Simulation summary

Ta substituting for Co at the coincidence interface of Si-terminated CoSi2(111) with Ta-terminated WC-type TaN(0001), areal solute density 1/0.86 nm⁻², commensurate 7:12 surface cells, θ = 10.9°, ε(TaN) = -2.2%, -2.2% by r²SCAN (remark: not checked against measurements; an idealized interface, with no sites tried inside the TaN; the conductor would break within itself first) => free-surface segregation energy from its most stable form, off the lattice sites beside an empty Co site, in bulk CoSi2 (negative if bound) (solute on the TaN fracture surface) 0.51 eV